Calculated properties

Calculations on an In atom (neighbours O at 2.14, 2.15, 2.22 and 2.27 Å; H at 1.77 Å; nearest metal Ga at 2.98 Å; 1.77 Å from the defect) at an O vacancy holding one H (charge +1; as H on metal; the missing O was bonded to 2 In and 1 Zn; nearest metals In at 1.9 Å, Zn at 2.3 Å, In at 2.6 Å, Ga at 2.9 Å and Ga at 3.3 Å) in In-Ga-Zn oxide (amorphous, 3:2:1 metal atomic ratio) with HSE06 on r2SCAN geometries (remark: such values missed their lab check, which had only other elements; a learned potential made the glass; includes a lasting rearrangement of the glass) yield an indium-115 quadrupolar coupling C_Q of -298 MHz and an EFG asymmetry parameter η of 0.26. With harmonic transition-state theory on RPBE//rev-vdW-DF2, we obtain for the elementary step AlClI₃* + * → AlClI₂* + I* on Al₃Ti(110) with Al termination (remark: a bond is so stretched that an adsorbate may be little more than its pieces; further bonds break past the saddle) a log10 kf(200 °C) in s⁻¹ of 12.2, a log10 kf(300 °C) in s⁻¹ of 12.2 and a log10 kf(400 °C) in s⁻¹ of 12.2. With DD-PBE0, we obtain for N on O's site in amorphous In-Ga-Zn oxide (In:Ga:Zn = 5:1:6) (at an O site originally bonded to Zn at 1.99 Å, In at 2.05 Å, Zn at 2.12 Å, In at 2.31 Å, Fermi level at the conduction band minimum, against ½N2 and ½O2) (remark: a learned potential made the glass; not checked against measurements, and a related check on crystals missed; a single hole may be bound too weakly; one site in one model) a defect formation energy, q = 0 of 4.37 eV. Calculations on rutile TiO2 with 1 Dy for Ti and 1 interstitial H in 8 formula units (lowest arrangement found, stress-free, space group P1, the ideal rutile cell's axes a ≤ b) with PBEsol on r2SCAN+rVV10 geometries (remark: this method missed its lab check) yield an aa component of the electronic dielectric tensor of 6.22, an ε∞ (E ∥ b) of 6.26 and a cc component of the high-frequency dielectric tensor ε∞ of 7.06. With transition-state theory on optB88-vdW//r2SCAN+rVV10, we obtain for the reaction Ru(tmm)(CO)3 → RuC7H6O3* (in which its C bonds to the surface's N; Ru(tmm)(CO)3 = tricarbonyl(trimethylenemethane)ruthenium) on bare TiN(100) slab (lateral cell area 1.16 nm², under 10 Pa of gas) (remark: r2SCAN+rVV10 missed its lab check on sticking probabilities) a log10 of the rate constant from the adsorbed state in s⁻¹ at 250 °C of 7.2. With B3LYP-D4/C-PCM, we obtain for the third TS in the Ge-O bond-breaking reaction between OH⁻(aq) and the GeO₂ model cluster GeCl(OH)₂-OGeH₃ (3 further explicit waters, etchant at 1 mol/L, associative path; at this point: Ge-O breaks) a distance between the central Ge and the leaving O of 2.358 Å and a magnitude of the imaginary wavenumber of 95 cm⁻¹. Calculations on substitutional iridium on the aluminum site in α-Al₂O₃ (R-3c) (net magnetization 3 μB (q = +3), 2 μB (q = +2)) with DFT (r2SCAN) (remark: one charge would lose its carrier to a band; such values missed their lab check) yield an energy of the effective phonon mode at charge +3, 1D configuration coordinate for the +3/+2 transition of 63 meV, a ΔE_rel at q = +2, initial geometry q = +3 of 0.82 eV, a Huang-Rhys parameter for charge state +2, from the relaxed geometry of charge state +3 of 10, an energy of the effective phonon mode at charge +2, 1D configuration coordinate for the +3/+2 transition of 67 meV and a luminescence band width at 0 K for capture of an electron by the defect with charge +3 of 0.63 eV. Calculations on the vacancy–tin complex (Vac_O–Sn_Ga) in indium gallium zinc oxide InGaZnO₄ (P2/m) (+1 charge state, Ga and Zn arranged in ordered rows, O site with distances O–Ga 1.88–2.15 Å (×2) and O–Zn 1.97 Å (×2)) with DFT (r2SCAN) (remark: such values missed their lab check) yield an O 1s EB(defective) − EB(pristine) in the initial-state picture for an atom 2.3 Å from the defect centre of 0.75 eV, an O 1s EB(defective) − EB(pristine) in the initial-state picture for an atom 2.5 Å from the defect centre of 0.34 eV, an O 1s ΔBE (initial state, defective minus perfect crystal, 2-atom average at 2.6 Å from the defect center) of 0.41 eV, an O 1s ΔBE (initial state, defective minus perfect crystal, 2-atom average at 3.0 Å from the defect center) of 0.86 eV, an O 1s ΔBE (initial state, defective minus perfect crystal, 2-atom average at 3.2 Å from the defect center) of 0.40 eV and an O 1s ΔBE (initial state, defective minus perfect crystal, 2-atom average at 3.4 Å from the defect center) of 0.38 eV. Calculations on NaCl-type MgO with 4 Be substituted for Mg per 16 formula units (lowest arrangement found, stress-free, space group Pmn21) with HSE06 on r2SCAN+rVV10 geometries (remark: not checked against measurements) yield a computed band-gap energy of 6.61 eV. With r2SCAN-D4//PBE0-D3(BJ), we obtain for the gas-phase reaction PH2(tBu) + H2O → PH(tBu)(OH) + H2 (remark: not checked against measurements; the barrier from the reactants' complex may be much higher) a ΔH‡ (298 K), one step, relative to separated reactants of 236.5 kJ/mol. With harmonic transition-state theory on RPBE//rev-vdW-DF2, we obtain for AlCl₂F* -> AlCl₂* + F* on γ-TiAl(110) with Al termination a log10 kf(200 °C) in s⁻¹ of 7.5, a log10 kf(300 °C) in s⁻¹ of 8.5, a log10 kf(400 °C) in s⁻¹ of 9.3, a log10 of the reverse rate coefficient in s⁻¹ per surface site at 300 °C, for unit coverages of the reacting species of 11.2 and a log10 of the probability of reaction per surface impingement from the gas at 300 °C of 0.0. Calculations on a two-atom system of uncharged V and Hf in free space (most stable electronic state found, E = 0 for the dissociated atoms) with scalar-relativistic MP2 (remark: not checked against measurements) yield a potential energy of interaction with the atoms 0.8 Å apart of 351.3 eV and a potential energy of interaction with the atoms 0.9 Å apart of 201.0 eV. Calculations on polar orthorhombic HfO₂ containing Sn on 3.12% of cation sites and uncompensated V_O on 3.12% of O sites (fully relaxed, single Hf₃₁SnO₆₂ SQS) with DFT (LDA) (remark: not checked against measurements) yield a BH of 222 GPa and a shear modulus (Voigt–Reuss–Hill average) of 112 GPa. With r2SCAN+rVV10, we obtain for Ni on Ge's site in alpha-GeTe (R3m) an unpaired-spin count for q = 0 of 2, an unpaired-spin count for q = -2 of 0.0 and a μ_Ni in the PAW sphere at defect charge state q = 0 of 1.23 μB. Calculations on the gas-phase dissociation Si3Cl8⁺ → SiCl3SiCl2SiCl2 + Cl⁺ (parent molecule: octachlorotrisilane) with ωB97M-V//ωB97X-D3(BJ) (remark: not checked against measurements) yield an energy of dissociation at 0 K of 8.22 eV. Calculations on a C atom (bonded to 2 C and F) of intact adsorbed hexafluorobutadiene on bare, unpassivated (001) surface of the C54 polymorph of TiSi₂ (surface coverage 0.64 nm⁻²) with r2SCAN+rVV10 (remark: the thin slab distorts; the surface is metastable, as it has a lower form; at best metastable, as a reacted form is lower) yield a minimum bond distance r_min(C–C) of 1.34 Å, a maximum bond distance r_max(C–C) of 1.45 Å, a d_C-F of 1.35 Å and a vertical offset Δz from the highest non-H atom of the pre-adsorption surface of 3.1 Å.